Computed values

* Sb<sub>2</sub>Se<sub>2</sub>Te (R3m), ultrathin sheet, 2-layer stack: HSE06@PBE (remark: doubtful) ionisation energy 5.49 eV
* ZrHf<sub>2</sub>GeO<sub>8</sub> (Pmm2): r²SCAN crystal density 4.669 g/cm3, avg. NN distance r<sub>NN</sub> 1.902 Å, length of lattice vector a 3.923 Å, lattice parameter b 6.309 Å, lattice parameter c 9.324 Å, avg. distance from Hf to its 5 NNs 2.011 Å
* TaNbN (P31m), neutral N interstitial, 27-atom cell: GGA-PBEsol near-Fermi-level density of states (DOS, window half-width ≈ 0.4 eV) 0.435 states/eV per atom
* hafnium(IV) silicate (Cmmm), (010) slab, 6.6 Å slab: MACE-MPA-0 (machine-learned potential) surface formation energy 0.90 J m-2
* InGa<sub>2</sub>P<sub>3</sub> (Cmc2<sub>1</sub>): r²SCAN formation energy per atom -0.44 eV atom⁻¹
* diantimony triselenide, neutral antimony-on-selenium antisite defect (SbSe) (3-fold site) in a sheet, 35-atom supercell, Se-rich conditions: revPBE+D3(BJ) (remark: doubtful: it includes the strain energy of another functional's geometry) E<sub>form</sub> 1.80 eV
* RuB2 (Pmmn), (100) surface, 5.7 Å film: rVV10 near-Fermi-level density of states (DOS, window half-width ≈ 0.2 eV) 0.367 states/eV per atom
* ordered Zr<sub>0.25</sub>Ti<sub>0.75</sub>O<sub>2</sub> (Cmmm): GGA-PBE length of lattice vector a 6.628 Å, lattice parameter b 6.687 Å, lattice parameter c 6.096 Å, crystal density 4.459 g/cm3, avg. NN distance r<sub>NN</sub> 1.976 Å, avg. distance from O to its 3 NNs 2.012 Å
* ordered Ge<sub>0.25</sub>Sn<sub>0.75</sub> (P2/m): PBE+D3(BJ) near-Fermi-level density of states (DOS, window half-width ≈ 0.4 eV) 0.114 states/eV per atom
* KH<sub>2</sub>N (P2<sub>1</sub>/m), neutral nitrogen interstitial (N<sub>i</sub>), 32-atom simulation cell, with respect to the elemental phases: r²SCAN E<sub>form</sub> 1.57 eV
* ordered Ga<sub>0.5</sub>Al<sub>0.5</sub>Sb (Cm): PET-OMAD-S (machine-learned potential) compression modulus 48 GPa
* Li<sub>2</sub>GeWO<sub>6</sub> (R-3): GGA-PBE formation energy per atom -1.99 eV atom⁻¹
* GeSb<sub>2</sub>Se<sub>2</sub>Te<sub>2</sub> (R3m): HSE (remark: doubtful: the gap is so narrow that the bands may be crossed or inverted) computed lowest direct band-gap energy E<sub>dir</sub> 0.074 eV
* α-mercury(II) sulfide, sulfur-site arsenic (AsS), 1 out of 12: HSE computed ε(lowest unoccupied) − ε(highest occupied) 1.143 eV, total magnetization of the cell 1 Bohr magnetons, largest on-site spin moment 0.353 Bohr magnetons
* monoclinic GaAlO<sub>3</sub>, (001) slab, 11.1 Å slab: GGA-PBE electron affinity 4.89 eV
* niobium monophosphide (I4<sub>1</sub>md), neutral niobium interstitial (Nb<sub>i</sub>), 36-atom supercell, P-rich conditions: PET-MAD-S 1.6 (machine-learned potential) E<sub>form</sub> 8.29 eV
* NaGa<sub>3</sub> (Fm-3m): r2SCAN+D4 volume 18.6 Å³/atom
* Ca3LaSi8 (P-4m2), neutral O interstitial, 24-atom cell: r²SCAN near-Fermi-level density of states (DOS, window half-width ≈ 0.4 eV) 0.267 states/eV per atom
* cadmium dichloride (R-3m), ultrathin sheet, 1 layer thick: DFT-LDA ionisation energy 7.98 eV
* ZnWO4 (P2/c), (001) surface, 10.0 Å film: HSE ionisation energy 8.91 eV
* Sn2Ge2Hf3SiO16 (Pmm2): GGA-PBEsol electron effective mass 0.32 m_0
* ordered In<sub>0.5</sub>Al<sub>0.5</sub>As<sub>0.5</sub>Sb<sub>0.5</sub> (Pmm2): PET-OMAD-S (machine-learned potential) compression modulus 52 GPa
* BaCd<sub>2</sub>SbBi (P3m1), (11-20) slab, 4.9 Å slab: SevenNet-l3i5 (machine-learned potential) surface formation energy 0.28 J m-2
* HfSn<sub>4</sub>S<sub>7</sub>Se<sub>3</sub> (P1), selenium-site phosphorus (PSe) (site 1 of 3), 1 out of 6: PBE+D3(BJ) length of lattice vector a 3.688 Å, lattice parameter b 8.657 Å, lattice parameter c 11.47 Å, average bond length at the dopant site (3 nearest neighbors) 2.611 Å, volume change per atom -1.641 %